DFT results

Task: estimate the r²SCAN with HSE06's shift result for amorphous 55Al<sub>2</sub>O<sub>3</sub>·29.5BaO·15.5HfO<sub>2</sub> (remark: a learned potential made the glass).
Answer: computed Tauc band gap 5.75 eV and index of refraction at 633 nm 1.723

Task: estimate the r²SCAN with HSE06's shift result for amorphous 75SiO<sub>2</sub>·25BaO (remark: a learned potential made the glass).
Answer: computed Tauc band gap 6.31 eV and index of refraction at 633 nm 1.583